Crystal & Space group & System & Method & Remark & Result \\
\hline
CdZn2S2Te & Imm2 & - & BEEF-vdW & - & formation energy -0.64 eV per atom \\
ordered HfS$_{0.5}$Se$_{0.5}$Te & Imm2, orthorhombic & - & DFT (PBEsol) & - & formation energy -0.94 eV per atom \\
MoNb$_{3}$W$_{2}$ & P2/m, monoclinic & +2.25% uniaxial strain along [001] & r2SCAN meta-GGA & - & lattice constant a 2.768 Å; lattice constant b 4.531 Å; lattice constant c 8.071 Å; density 12.18 g/cm³; mean distance to the nearest neighbour 2.752 Å; shortest distance from W to its first shell of neighbours 2.723 Å \\
Ba$_{6}$S$_{3}$SeTe$_{2}$ & C2, monoclinic & - & r2SCAN meta-GGA & - & density 4.654 g/cm³; mean distance to the nearest neighbour 3.236 Å; lattice constant a 8.191 Å; lattice constant b 14.20 Å; lattice constant c 8.149 Å; β of the conventional cell 109.2 ° \\
AgPd & C2/m, monoclinic & - & PET-MAD-S 1.6 (machine-learned potential) & without LO-TO splitting & highest zone-center phonon 195 cm⁻¹ \\
La$_{2}$O$_{6}$SrZr & R$\bar{3}$, rhombohedral & - & WC & - & formation energy -3.45 eV per atom \\
Mg$_{5}$Y & P4/mmm, tetragonal & - & MACE-MPA-0 (machine-learned potential) & - & volume 24.5 Å³ per atom \\
AsCuLi$_{2}$ & F$\bar{4}$3m, cubic & - & r2SCAN+D4 & - & volume 12.9 Å³ per atom \\
O$_{6}$SnTiZn$_{2}$ & R3, rhombohedral & - & rev-vdW-DF2 & - & calculated band gap 2.73 eV \\
Cd4Zn2Se5Te & Cm & - & HSE06 hybrid DFT & - & volume 28.0 Å³ per atom \\
CsYSnCl₆ & #149 & (0001)-plane biaxial strain: -1.5% & mBEEF & - & energy relative to the unstrained cell 1.846 meV/atom; mean in-plane stress, positive in tension -0.463 GPa \\
GeSiW & P3$_{2}$12, trigonal & - & r2SCAN meta-GGA & - & formation energy 0.03 eV per atom \\
CsAlBiH & P3m1 & - & DFT (PBEsol) & - & elastic Debye temperature 178.0 K \\
ordered Cs$_{0.5}$Rb$_{0.5}$Br$_{2}$ & C2/m, monoclinic & - & r2SCAN meta-GGA & - & volume 44.2 Å³ per atom \\
FeIr3 & P4/mmm & +1.2% biaxial strain in the (110) plane & PBEsol+DMFT & - & largest lasting moment of a d shell in the paramagnet 0.930 μB; largest instantaneous moment of a d shell 2.090 μB; mass enhancement of the quasiparticles 1.473 \\
ordered V$_{3}$Al$_{0.5}$Ga$_{0.5}$ & Pm$\bar{3}$, cubic & - & r2SCAN meta-GGA & - & formation energy -0.20 eV per atom \\